First-principles data

HSE06 hybrid DFT run on zincblende gallium arsenide, vacancy-mediated Ti diffusion on the Ga sublattice, path: the lowest for long-range travel, charge -2 (remark: a rival form or path lies close; the same calculation in r2SCAN missed its lab check) finished: lowest principal value of the saddle's elastic dipole less the ground state's orientation average (positive if it expands the crystal) = -2.6 eV, middle principal value of the saddle's elastic dipole less the ground state's orientation average (positive if it expands the crystal) = -0.5 eV, highest principal value of the saddle's elastic dipole less the ground state's orientation average (positive if it expands the crystal) = 5.1 eV
rev-vdW-DF2 run on Sc(N(CH3)2)3 adsorbed on Sc/Si-terminated ScSi(010) (axes c < a < b) (remark: this method missed its lab check; the program warned about an electronic state) finished: adsorption energy (negative if bound) = -3.82 eV, formation energy (against Sc(s), CH4(g), NH3(g) and H2(g)) = 0.96 eV
transition-state theory on rev-vdW-DF2//r²SCAN+rVV10 run on bare TiN(100), reaction Si(nBu)(OH)3 → C4H11O3Si* + H* (by O-H scission, with the H going to the surface's N; Si(nBu)(OH)3 = butyltrihydroxysilane), 1.16 nm² cell, gas at 10 Pa (remark: this method missed its lab check on sticking probabilities; the product can fall back, so it assumes a further step that takes 1 s) finished: log10 of the net rate per site in s⁻¹, ignoring competing reactions (150 °C) = 1.4, log10 of the net rate per site in s⁻¹, ignoring competing reactions (250 °C) = 0.2, log10 of the net rate per site in s⁻¹, ignoring competing reactions (350 °C) = -2.3, log10 of the net rate per site in s⁻¹, ignoring competing reactions (450 °C) = -4.1
CCSD(T)//ωB97X-D3(BJ) run on polar dissociation of an isolated ZnBr2 molecule to ZnBr⁺ and Br⁻ by electron impact (remark: not checked against measurements) finished: thermochemical threshold energy at 0 K = 9.28 eV